First-principles data

* GeHfO$_4$ (P2$_1$/c): PBE bulk modulus 204 GPa [measured: GeHfO4 (I41/a): bulk modulus = 242 GPa]